Simulation summary

* LaN (lanthanum mononitride) (Fm$\bar{3}$m, cubic): r2SCAN+rVV10 ΔH$_f$ -1.58 eV per atom [lab value: LaN (NaCl type, Fm-3m): formation enthalpy = -72 kcal/mol]
* Fe1 K2 Lu3 Na2 O8 (C2/m, monoclinic): r2SCAN+U volumetric mass density 6.36 g/cm^3, E$_{compound}$ − E$_{competing}$ phases 59 meV atom⁻¹
* Ga$_2$O$_3$ (gallia) (Pbcn, orthorhombic), spin polarization neglected: r2SCAN+U ΔH$_f$ -2.10 eV per atom [lab value: Ga2O3 (monoclinic, C2/m): formation enthalpy = -1089.1 kJ/mol (298 K)]
* Pb2SnS4 (Pbam): HSE06 calculated energy gap 1.61 eV
* Cu1 Te1 Tl1 (Pnma, orthorhombic): r2SCAN volume 27.6 Å³ per atom
* Cs2 Fe1 O5 P1 (C222$_1$, orthorhombic): r2SCAN+U ΔH$_f$ -2.26 eV per atom
* ScNiGa5 (P4/mmm): r2SCAN total magnetic moment per atom 0.00 μB per atom
* SnCl2 (Pnma): PBE total magnetic moment per atom 0.00 μB per atom
* MnSnO4 (Pnc2): r2SCAN+rVV10 volumetric mass density 6.32 g/cm^3, cohesive energy E$_c$ 4.99 eV per atom
* ordered Sr$_{0.5}$Ca$_{0.5}$F$_2$ (P2$_1$/m, monoclinic): r2SCAN ΔH$_f$ -4.20 eV per atom
* Pu$_2$O$_3$ (plutonium(III) oxide) (P$\bar{3}$m1, trigonal): r2SCAN volumetric mass density 11.91 g/cm^3, cohesive energy E$_c$ 6.37 eV per atom [lab value: density = 11.2 g/cm³ (hexagonal, theoretical density)]
* As1 Ni9 (P4/m, tetragonal): PBE rigidity modulus 66 GPa, Young's modulus of elasticity 178 GPa
* C6 Ca2 Mg1 (Cmce, orthorhombic): r2SCAN calculated energy gap 1.84 eV
* Cd1 F6 Ga1 Li1 (P$\bar{3}$1c, trigonal): r2SCAN total magnetic moment per atom 0.00 μB per atom
* CrTi2O5 (C2/m): r2SCAN+U total magnetic moment per atom 0.50 μB per atom
* RaBaCd4As4 (P4/mmm): HSEsol calculated energy gap 0.40 eV
* In1 K1 S6 Tl8 (I4/m, tetragonal): r2SCAN+rVV10 calculated E$_g$^dir 1.05 eV
* Cr1 I1 S1 (P4$_2$/mmc, tetragonal): PBE total magnetic moment per atom 1.00 μB per atom
* Br1 Cl1 Co1 (Pna2$_1$, orthorhombic): r2SCAN+U+rVV10 calculated E$_g$^dir 3.07 eV
* BaCo2F6 (Pmmn): r2SCAN total magnetic moment per atom 0.00 μB per atom
* B4 Hf3 O12 (R32, rhombohedral): PBE ΔH$_f$ -2.87 eV per atom
* Al1 Nb1 Zr1 (I4/mmm, tetragonal): r2SCAN ΔH$_f$ -0.34 eV per atom
* Lu2Po3 (R-3m): HSE06+D3 calculated E$_g$^dir 1.84 eV, volumetric mass density 9.77 g/cm^3, E$_{compound}$ − E$_{competing}$ phases 53 meV atom⁻¹
* H2Si3O5 (Ama2): r2SCAN total magnetic moment per atom 0.00 μB per atom
* Al1 Fe1 Pd2 (I4/mmm, tetragonal): r2SCAN volume 14.1 Å³ per atom
* Be1 Fe1 Li4 N4 (I222, orthorhombic): r2SCAN calculated energy gap 0.84 eV
* BeCO$_3$ (beryllium carbonate) (Ama2, orthorhombic): HSE06, of the electrons alone, at long wavelengths optical refractive index 1.526, birefringence 0.104
* Li2In2SiS6 (Cc): r2SCANh calculated energy gap 3.30 eV [lab value: band gap = 3.61 eV]
* Fe(OH)2F (C2): BEEF-vdW ΔH$_f$ -1.33 eV per atom
* UIr3B2 (P6/mmm): r2SCAN (remark: the magnetic order is undecided) total magnetic moment per atom 0.00 μB per atom
* B1 V1 W1 (Pnma, orthorhombic): r2SCAN total magnetic moment per atom 0.00 μB per atom
* BaZnO2 (I-42d): r2SCAN ΔH$_f$ -2.17 eV per atom